{"compound": "Hf2Ni2Ga", "space_group": "Cmmm", "method": "r²SCAN", "nearest neighbours (Ni–Ga) [Å]": 2.43, "nearest neighbours (Hf–Ni) [Å]": 2.62}
{"compound": "orthorhombic TiMnFe", "space_group": "Imma, no. 74", "method": "r²SCAN", "nearest neighbours (Fe–Fe) [Å]": 2.38, "nearest neighbours (Mn–Fe) [Å]": 2.42, "nearest neighbours (Ti–Mn) [Å]": 2.82}
{"compound": "Cs3La3PuO8", "space_group": "R-3m", "method": "r2SCAN+U", "nearest neighbours (Pu–O) [Å]": 2.27, "nearest neighbours (La–O) [Å]": 2.43, "nearest neighbours (Cs–O) [Å]": 3.16}
{"compound": "V4Ga2CN", "space_group": "P-3m1", "method": "r²SCAN", "nearest neighbours (V–N) [Å]": 1.99, "nearest neighbours (V–C) [Å]": 2.01, "nearest neighbours (V–Ga) [Å]": 2.68}
{"compound": "orthorhombic Ti5Nb5As6", "space_group": "Amm2, no. 38", "method": "r²SCAN", "nearest neighbours (Ti–As) [Å]": 2.52, "nearest neighbours (Ti–Ti) [Å]": 2.56, "nearest neighbours (Nb–As) [Å]": 2.58}
{"compound": "rhombohedral Zr2Ta3W", "space_group": "R-3m, no. 166", "method": "r²SCAN", "nearest neighbours (Ta–W) [Å]": 2.70, "nearest neighbours (Zr–Ta) [Å]": 3.14}
{"compound": "monoclinic HfPdAu6", "space_group": "C2/m, no. 12", "method": "r²SCAN", "nearest neighbours (Au–Au) [Å]": 2.86, "nearest neighbours (Pd–Au) [Å]": 2.87, "nearest neighbours (Hf–Au) [Å]": 2.88}
{"compound": "tetragonal TiMnNi2Pt2Al2", "space_group": "P-4m2, no. 115", "method": "r²SCAN", "nearest neighbours (Pt–Al) [Å]": 2.59, "nearest neighbours (Ti–Pt) [Å]": 2.59, "nearest neighbours (Mn–Ni) [Å]": 2.60, "nearest neighbours (Ni–Al) [Å]": 2.60}
{"compound": "C11H11NO6", "space_group": "P-1", "method": "r2SCAN+rVV10", "nearest neighbours (H–O) [Å]": 1.01, "nearest neighbours (C–H) [Å]": 1.08, "nearest neighbours (C–O) [Å]": 1.23, "nearest neighbours (O–N) [Å]": 1.23, "nearest neighbours (C–C) [Å]": 1.38}
{"compound": "monoclinic Ca3SiN3H", "space_group": "C2/c, no. 15", "method": "r²SCAN", "nearest neighbours (Si–N) [Å]": 1.72, "nearest neighbours (Ca–N) [Å]": 2.33, "nearest neighbours (Ca–H) [Å]": 2.37}
{"compound": "Ca2PtPuO6", "space_group": "C2/m", "method": "r2SCAN+U", "nearest neighbours (Pu–O) [Å]": 1.90, "nearest neighbours (Pt–O) [Å]": 2.00, "nearest neighbours (Ca–O) [Å]": 2.27}
{"compound": "orthorhombic RbI3", "space_group": "Pnma, no. 62", "method": "r2SCAN+rVV10", "nearest neighbours (I–I) [Å]": 2.88, "nearest neighbours (Rb–I) [Å]": 3.62}
{"compound": "monoclinic Ag2IrO4", "space_group": "C2/m, no. 12", "method": "r²SCAN", "nearest neighbours (Ir–O) [Å]": 1.86, "nearest neighbours (Ag–O) [Å]": 2.12}
{"compound": "AuGaTe2", "space_group": "Ibam", "method": "r2SCAN+rVV10", "nearest neighbours (Au–Te) [Å]": 2.60, "nearest neighbours (Ga–Te) [Å]": 2.65}
{"compound": "orthorhombic SrPtIn3", "space_group": "Pnma, no. 62", "method": "r²SCAN", "nearest neighbours (Pt–In) [Å]": 2.69, "nearest neighbours (Sr–In) [Å]": 3.35}
{"compound": "tetragonal Mg3InGa12", "space_group": "P4/mmm, no. 123", "method": "r²SCAN", "nearest neighbours (Ga–Ga) [Å]": 2.93, "nearest neighbours (In–Ga) [Å]": 2.93, "nearest neighbours (Mg–Ga) [Å]": 2.93}
{"compound": "triclinic C20H40CuN6O6", "space_group": "P-1, no. 2", "method": "r2SCAN+rVV10", "nearest neighbours (N–H) [Å]": 1.03, "nearest neighbours (H–C) [Å]": 1.09, "nearest neighbours (N–O) [Å]": 1.25, "nearest neighbours (N–Cu) [Å]": 2.01}
{"compound": "VPdAu", "space_group": "I4mm", "method": "r²SCAN", "nearest neighbours (V–Pd) [Å]": 2.69, "nearest neighbours (V–Au) [Å]": 2.79}
{"compound": "cubic Y12Co6In", "space_group": "Im-3, no. 204", "method": "r²SCAN", "nearest neighbours (Co–Co) [Å]": 2.17, "nearest neighbours (Y–Co) [Å]": 2.73, "nearest neighbours (Y–In) [Å]": 3.48}
{"compound": "triclinic MgMn4Si8O22", "space_group": "P1, no. 1", "method": "r2SCAN+U", "nearest neighbours (Si–O) [Å]": 1.59, "nearest neighbours (Mn–O) [Å]": 1.83, "nearest neighbours (Mg–O) [Å]": 1.99}
{"compound": "tetragonal Y2MoO6", "space_group": "P42/mnm, no. 136", "method": "r²SCAN", "nearest neighbours (Mo–O) [Å]": 1.92, "nearest neighbours (Y–O) [Å]": 2.23}
{"compound": "tetragonal AgAlO2", "space_group": "I-42d, no. 122", "method": "r²SCAN", "nearest neighbours (Al–O) [Å]": 1.76, "nearest neighbours (Ag–O) [Å]": 2.40}
{"compound": "tetragonal La2Ir4CuGe3", "space_group": "P-4m2, no. 115", "method": "r²SCAN", "nearest neighbours (Ir–Ge) [Å]": 2.47, "nearest neighbours (Ir–Cu) [Å]": 2.52, "nearest neighbours (La–Ir) [Å]": 3.20}
{"compound": "monoclinic KLiFe2Cl8", "space_group": "C2/m, no. 12", "method": "r2SCAN+U+rVV10", "nearest neighbours (Fe–Cl) [Å]": 2.19, "nearest neighbours (Li–Cl) [Å]": 2.49, "nearest neighbours (K–Cl) [Å]": 3.14}
{"compound": "CsTl3F6", "space_group": "P21/c", "method": "r²SCAN", "nearest neighbours (Tl–F) [Å]": 2.17, "nearest neighbours (Cs–F) [Å]": 2.91}
{"compound": "monoclinic C16H12Cl4N2", "space_group": "P21/c, no. 14", "method": "r2SCAN+rVV10", "nearest neighbours (C–H) [Å]": 1.08, "nearest neighbours (C–N) [Å]": 1.30, "nearest neighbours (C–C) [Å]": 1.38, "nearest neighbours (C–Cl) [Å]": 1.72}
{"compound": "rhombohedral BaMgAg4In2", "space_group": "R-3m, no. 166", "method": "r²SCAN", "nearest neighbours (Mg–Ag) [Å]": 2.71, "nearest neighbours (Ag–In) [Å]": 2.78, "nearest neighbours (Ba–Ag) [Å]": 3.51}
{"compound": "triclinic SrPS4", "space_group": "P-1, no. 2", "method": "r2SCAN+rVV10", "nearest neighbours (P–S) [Å]": 2.00, "nearest neighbours (S–S) [Å]": 2.11, "nearest neighbours (Sr–S) [Å]": 3.04}
{"compound": "monoclinic HfNbNiSi2", "space_group": "C2/m, no. 12", "method": "r²SCAN", "nearest neighbours (Ni–Si) [Å]": 2.23, "nearest neighbours (Hf–Si) [Å]": 2.66, "nearest neighbours (Nb–Si) [Å]": 2.66}
{"compound": "SrLaAgTe3", "space_group": "P21/m", "method": "r2SCAN+rVV10", "nearest neighbours (Ag–Te) [Å]": 2.86, "nearest neighbours (La–Te) [Å]": 3.16, "nearest neighbours (Sr–Te) [Å]": 3.36}
{"compound": "tetragonal Mn2FeNi9", "space_group": "P4/mmm, no. 123", "method": "r²SCAN", "nearest neighbours (Fe–Ni) [Å]": 2.47, "nearest neighbours (Ni–Ni) [Å]": 2.47, "nearest neighbours (Mn–Ni) [Å]": 2.50}
{"compound": "orthorhombic BaNiScS3", "space_group": "Cmcm, no. 63", "method": "r²SCAN", "nearest neighbours (Ni–S) [Å]": 2.28, "nearest neighbours (Sc–S) [Å]": 2.57, "nearest neighbours (Ba–S) [Å]": 3.12}